First-principles data

Formula, Space group, experimental value, Theory, Result
LiCo2F7, No. 15, -, r2SCAN+U, mass per unit volume 3.95 g/cm^3; energy relative to competing phases 13 meV atom⁻¹
LB4, No. 5, "Li2B4O7 (diomignite, I41cd): density 2.44 g/cm³ (natural mineral, directly measured)", r²SCAN, mass per unit volume 2.24 g/cm^3; energy relative to competing phases 62 meV atom⁻¹; cohesive energy of the solid 6.17 eV atom⁻¹